* amorphous In₃GaZn₂O₈ with an amorphous HfO₂ overlayer, O atom (bonded to 1 H at 0.98 Å, 1 Zn at 1.99 Å and 1 Hf at 2.12 Å; bonded to the added H; 0.1 Å into the amorphous HfO2 from the interface) at an O vacancy with added 2 H (charge +4; at the interface) in a stack: HSE06 ΔSCF (remark: atoms' shifts narrowly missed their lab check; one small model of the interface; includes a wider rearrangement of the stack; the passivant doesn't stay bonded at the defect) EB − ⟨EB⟩ for O 1s (average taken inside the amorphous HfO₂ without the defect) 2.34 eV
* amorphous form of Ga₂O₃, Ga atom (bonded to 5 O; 3.00 Å from the defect) at an O vacancy holding one H (charge -1; as H on metal; the missing O was bonded to 3 Ga; nearest metals Ga at 2.0 Å, Ga at 2.0 Å, Ga at 2.6 Å, Ga at 2.7 Å and Ga at 3.0 Å): LAK on r2SCAN geometries (remark: such values missed their lab check; a learned potential made the glass; metals trap two of the electrons) ⁷¹Ga NMR quadrupolar coupling parameter C_Q 16.0 MHz
* reaction MoH2Cp2* → MoHCp2* + H* on Si-terminated Mo5Si3(110): RPBE//rev-vdW-DF2 (remark: the top lies below the separated reactants or products) transition-state energy referenced to the vapor-phase reactant -0.06 eV
* excess fluorine atom in a-Cu₅₀Ta₅₀, averaged over the simulated samples, no tunneling contribution: r2SCAN + harmonic transition-state theory (remark: not checked against measurements; for H in metallic glasses such barriers are mostly above the measured ones; a learned potential made the glass; may be off by several orders of magnitude) base-10 logarithm of the diffusivity in m²/s at 25 °C -32.3, base-10 logarithm of the diffusivity in m²/s at 100 °C -27.1, base-10 logarithm of the diffusivity in m²/s at 400 °C -18.0